Compound; Symmetry; System; Method; Remark; Result
monoclinic HfO2; -; Li–Sn complex (Li_i–Sn_Hf), charge 0, spin 1/2, about C1 symmetry, nucleus: O with 2 Hf at 2.03 to 2.13 Å, 1 Sn at 2.14 Å and 1 Li at 2.22 Å, 2.14 Å from the atom with the most spin; DFT-HSE06; "this charge is never the stable one; the sign means little, as η is near 1"; "oxygen-17 quadrupole coupling constant (QCC) 1.91 MHz; asymmetry parameter of the electric-field-gradient (EFG) tensor 0.96"
α-Al2O3; R-3c; C on O's site next to C on O's site, charge -1, spin 1/2, about C1 symmetry, nucleus: O with 4 Al at 1.83 to 2.10 Å, 3.56 Å from the atom with the most spin; PBEsol on HSE06 geometries; the sign means little, as η is near 1; oxygen-17 quadrupole coupling constant (QCC) -1.80 MHz